Simulation summary

1. monoclinic Sr2TaNbO7 in Cm, under biaxial strain of -3% in the (001) plane: r2SCAN lowest optical phonon at the zone centre (negative if imaginary) 62.72 cm⁻¹, mean electronic relative permittivity 3.194, long-wavelength refractive index (mean over directions) 1.787
2. trigonal ZrPt2S2Se4 in P3m1: HISS calculated band gap 0.26 eV